First-principles data

1. AlCpCl2 adsorbed on Al/Co-terminated CoAl(110): rev-vdW-DF2 aluminum–carbon bond length in the adsorbate 2.14 Å, longest aluminum-chlorine bond length in the adsorbate 2.31 Å
2. (111) face of silicon with one hydrogen atom chemisorbed on every outermost atom, reaction Si-H* + ZrCl4 → Si-ZrCl3* + HCl (ligand exchange on a hydrogen-ended surface), in-plane supercell area of 1.15 nm²: r2SCAN+rVV10 length of the newly formed Zr–Si bond in the product 2.73 Å